compound, symmetry, theory, result
CuPt8, #139, r2SCAN meta-GGA, unit cell dimension a 8.289 angstrom; c-axis lattice parameter 3.907 angstrom; volumetric mass density 20.09 g/cc; average distance from each atom to its closest neighbor 2.714 angstrom
Mo2NbRh, #40, DFT (PBEsol), K_0 258 GPa